First-principles data

amorphous HfO2 with 6.7 F per nm², O atom (bonded to H and O, and to Hf of the surface; donating an H bond to F; one of 2 alike) of intact adsorbed H2O2, coverage 0.84 per nm² | r2SCAN ΔSCF on r2SCAN+rVV10 geometries (remark: its lab check passed, but had no case like this; one small patch, and a learned potential made the glass; the surface is metastable, as it has a lower form; a bond of the surface opens; less sure, as electrons probably drifted into a level that the hole pulls down) | EB(O 1s) (adsorbate-free surface E_vac = 0, calibrated to one experimental line): 540.73 eV | O 1s CLS relative to the substrate component: 5.10 eV | final-state (screening) contribution to the O 1s binding energy shift from the substrate line: 1.34 eV
pristine tungsten (110) substrate, O atom (in C11H10Co2O5; bonded to C, and to 2 W of the surface) of the adsorbed product of the step CCTBA → CO* + C11H10Co2O5* (CCTBA dissociates at its Co-C bond), coverage 0.88 per nm² | r2SCAN ΔSCF on r2SCAN+rVV10 geometries (remark: its lab check passed, but had no case like this; the product may have lower forms) | BE(O 1s) relative to the Fermi edge with single-line experimental calibration: 531.40 eV
α-cristobalite SiO2 (101) with silanol number αOH = 4.9 nm⁻² (single silanols), surface O atom (bonded to H and Si, and to Y of the adsorbate; donating an H bond to O; 0.1 Å below the adsorbate-free surface's top heavy atom) beside the adsorbed product of the step O-H* + YCp3 → O-Y(C5H5)2* + CpH, coverage 0.61 per nm² | r2SCAN ΔSCF on r2SCAN+rVV10 geometries (remark: its lab check passed, but had no case like this; the product may have lower forms) | EB(O 1s) (adsorbate-free surface E_vac = 0, calibrated to one experimental line): 539.04 eV | O 1s CLS relative to the substrate component: 1.07 eV | O 1s BE shift from the substrate line (initial-state part only): 0.99 eV | final-state (screening) contribution to the O 1s binding energy shift from the substrate line: 0.08 eV
non-crystalline Al2O3 carrying 7.2 OH per nm² of surface, surface O atom (bonded to 3 Al; accepting an H bond from O; 2.9 Å below the adsorbate-free surface's top heavy atom) beside intact adsorbed W(CO)6, coverage 0.90 per nm² | PBEsol ΔSCF on r2SCAN+rVV10 geometries (remark: its lab check passed, but had no case like this; one small patch, and a learned potential made the glass; the surface is metastable, as it has a lower form; a bond of the surface opens) | EB(O 1s) (adsorbate-free surface E_vac = 0, calibrated to one experimental line): 535.86 eV | O 1s CLS relative to the substrate component: -0.18 eV
surface-hydroxylated m-ZrO2(-111) (4.5 OH_br/nm²), surface O atom (bonded to 3 Zr, and to Hf of the adsorbate; 1.0 Å below the adsorbate-free surface's top heavy atom) beside the adsorbed product of the step O-Hf(NMe2)3* + H2O → O-Hf(NMe2)2(OH)* + HNMe2 (earlier: Hf(NMe2)4 binds at O-H and loses NMe2 as HNMe2), coverage 0.75 per nm² | HSE06 ΔSCF on r2SCAN+rVV10 geometries (remark: its lab check passed, but had no case like this; the product may have lower forms) | EB(O 1s) (adsorbate-free surface E_vac = 0, calibrated to one experimental line): 534.67 eV | O 1s CLS relative to the substrate component: 0.03 eV
hydroxylated w-ZnO(0001) with a bridging OH coverage of 5.6 nm⁻², surface O atom (bonded to 2 H and Zn; donating an H bond to F, donating an H bond to O; 0.5 Å above the adsorbate-free surface's top heavy atom) beside intact adsorbed MoF6, coverage 0.92 per nm² | HSE06 ΔSCF on r2SCAN+rVV10 geometries (remark: its lab check passed, but had no case like this; the slab has an unscreened polarization field; partly dissociated, with a bond stretched by over 18%; the slab's own field lowers the top's lines by roughly 0.2 eV against the substrate's; a bond of the surface opens) | EB(O 1s) (adsorbate-free surface E_vac = 0, calibrated to one experimental line): 536.03 eV | O 1s CLS relative to the substrate component: 2.91 eV
bare Cu2O(111), surface O atom (bonded to Cu, and to C and Ga of the adsorbate; 0.8 Å above the adsorbate-free surface's top heavy atom) beside reacted GaEt3 (split into C4H10Ga (on O) and C2H5CuO (with CuO from the slab, with no bond to the surface)), coverage 0.81 per nm² | PBEsol ΔSCF on r2SCAN+rVV10 geometries (remark: its lab check passed, but had no case like this; another termination may be more stable; the surface is metastable, as it has a lower form; includes a rearrangement of the slab; other products may be lower) | EB(O 1s) (adsorbate-free surface E_vac = 0, calibrated to one experimental line): 536.23 eV | O 1s CLS relative to the substrate component: 0.23 eV
clean Si(111) 2×2, adatom/rest-atom reconstructed, O atom (bonded to H and C, and to Si of the surface) of intact adsorbed MeOH, coverage 0.65 per nm² | HSE06 ΔSCF on r2SCAN+rVV10 geometries (remark: the real surface's full reconstruction is left out; less sure, as electrons probably drifted into a level that the hole pulls down) | EB(O 1s) (adsorbate-free surface E_vac = 0, calibrated to one experimental line): 539.90 eV